According to hybrid DFT (HSE06), Ge3Si (space group P-4m2) has a calculated least direct gap of 1.18 eV.